Calculated properties

Cu diffusion along the Σ7 (0001) twist grain boundary in hcp Ru by r²SCAN (remark: this method missed its lab check) => substitutional Cu energy relative to the most stable Cu site there 0.00 eV, relative stability of the Cu_Ru–V_Ru pair (energy above the most stable Cu state there) 1.79 eV
Cu diffusion along the coincidence interface between Ru (0001) and the N-terminated (111) face of TiN, near-coincidence 16:13 cell, rotated through 13.9°, TiN layer under 0.3% and 0.3% in-plane strain by PBEsol (remark: the same calculation in r2SCAN missed its lab check; an idealized interface) => substitutional Cu energy relative to the most stable Cu site there 0.00 eV